{"formula": "TaN", "sg": "P-62m", "case": "Mg migration by the vacancy mechanism, on Ta's site, paired with a vacancy of Ta", "xc": "optB86b-vdW on r2SCAN geometries", "remark": "not checked against measurements; activation energies built on it missed their lab check", "in-plane migration barrier, (001) plane [eV]": 3.91, "upper bound on the barrier to 3D long-range migration, Em [eV]": 4.11, "E_saddle,max (solute hops) − E_min (solute–vacancy pair) [eV]": 1.57}
{"formula": "MoP", "sg": "P6̄m2", "case": "Zn diffusion by exchange with a vacancy, replacing molybdenum, with a molybdenum-site vacancy as its partner", "xc": "r²SCAN", "remark": "not checked against measurements; a structure wasn't relaxed in its final electronic state; a saddle isn't fully relaxed; activation energies built on it missed their lab check", "in-plane migration barrier, (001) plane [eV]": 3.82, "upper bound on the barrier to 3D long-range migration, Em [eV]": 5.43, "E_saddle,max (solute hops) − E_min (solute–vacancy pair) [eV]": 3.82}
{"formula": "HfC", "sg": "Fm-3m", "case": "Ge migration by the vacancy mechanism, on C's site, paired with a vacancy of C", "xc": "RPBE on r2SCAN geometries", "remark": "not checked against measurements; activation energies built on it missed their lab check", "migration energy for three-dimensional diffusion [eV]": 3.24, "E_saddle,max (solute hops) − E_min (solute–vacancy pair) [eV]": 3.24}
{"formula": "WC", "sg": "P6̄m2", "case": "Sc diffusion by exchange with a vacancy, replacing tungsten, with a tungsten-site vacancy as its partner", "xc": "RPBE on r2SCAN geometries", "remark": "not checked against measurements; activation energies built on it missed their lab check", "in-plane migration barrier, (001) plane [eV]": 3.74, "upper bound on the barrier to 3D long-range migration, Em [eV]": 3.84, "E_saddle,max (solute hops) − E_min (solute–vacancy pair) [eV]": 1.40}
{"formula": "TiSi", "sg": "Pnma", "case": "vanadium diffusion by exchange with a vacancy, Ti-site substitution plus Ti vacancy, b < c < a cell convention", "xc": "r²SCAN", "remark": "not checked against measurements; activation energies built on it missed their lab check", "Em along [010] [eV]": 3.33, "upper bound on the barrier to 3D long-range migration, Em [eV]": 3.62, "E_saddle,max (solute hops) − E_min (solute–vacancy pair) [eV]": 3.33}
{"formula": "diffusion of the interstitial O along the coincidence interface of Al3Sc(111) with N-terminated wurtzite AlN(000-1)", "case": "domain-matched at 4:13 surface unit cells, 13.9° twist, AlN carrying strains of 3.2% and 3.2%", "xc": "RPBE", "remark": "the same calculation in r2SCAN missed its lab check; an idealized interface", "activation energy for migration along [101̄] [eV]": 0.93, "activation energy for migration along [1̄21̄] [eV]": 0.93, "excess migration barrier over bulk for the easiest direction [eV]": 0.41, "migration barrier in the easiest direction minus the bulk's, plus the segregation energy [eV]": -1.24}
{"formula": "Ta₂N", "sg": "P3̄1m", "case": "Be diffusing interstitially", "xc": "RPBE on r2SCAN geometries", "remark": "not checked against measurements", "in-plane migration barrier, (001) plane [eV]": 2.24, "upper bound on the barrier to 3D long-range migration, Em [eV]": 3.18, "dissolution energy of Be at the rate-limiting saddle point (reference: bulk beryllium) [eV]": 4.43}
{"formula": "W", "sg": "Im3̄m", "case": "Cd diffusion by exchange with a vacancy, replacing tungsten, with a tungsten-site vacancy as its partner", "xc": "RPBE on r2SCAN geometries", "remark": "not checked against measurements", "migration energy for three-dimensional diffusion [eV]": 1.87, "E_saddle,max (solute hops) − E_min (solute–vacancy pair) [eV]": 0.44, "solute–vacancy binding enthalpy at 0 K (positive when the pair is bound) [eV]": 0.67}
{"formula": "TiAl₃", "sg": "I4/mmm", "case": "Nb diffusion by exchange with a vacancy, Nb substituting for Al together with an Al vacancy as the initial state, whose lowest-energy solute-vacancy complex places Nb on an Ti site", "xc": "r²SCAN", "remark": "not checked against measurements; activation energies built on it missed their lab check", "in-plane migration barrier, (001) plane [eV]": 1.62, "upper bound on the barrier to 3D long-range migration, Em [eV]": 2.25, "E_saddle,max (solute hops) − E_min (solute–vacancy pair) [eV]": 1.62}
{"formula": "ZrC", "sg": "Fm3̄m", "case": "Y diffusion by exchange with a vacancy, replacing zirconium, with a zirconium-site vacancy as its partner", "xc": "optB86b-vdW on r2SCAN geometries", "remark": "not checked against measurements; a lower path may be missing; activation energies built on it missed their lab check", "migration energy for three-dimensional diffusion [eV]": 4.86, "E_saddle,max (solute hops) − E_min (solute–vacancy pair) [eV]": 3.51}
{"formula": "Ag", "sg": "Fm3̄m", "case": "Cd diffusion by exchange with a vacancy, replacing silver, with a silver-site vacancy as its partner", "xc": "r²SCAN", "remark": "not checked against measurements", "migration energy for three-dimensional diffusion [eV]": 0.62, "E_saddle,max (solute hops) − E_min (solute–vacancy pair) [eV]": 0.46, "solute–vacancy binding enthalpy at 0 K (positive when the pair is bound) [eV]": 0.05}
{"formula": "Ta5N6", "sg": "P63/mcm", "case": "Ag migration by the interstitial mechanism", "xc": "optB86b-vdW on r2SCAN geometries", "remark": "not checked against measurements; a lower path may be missing; may be a little too low, as the path may rely on the cell's periodic images", "in-plane migration barrier, (001) plane [eV]": 3.86, "upper bound on the barrier to 3D long-range migration, Em [eV]": 6.55, "dissolution energy of Ag at the rate-limiting saddle point (reference: bulk silver) [eV]": 8.31}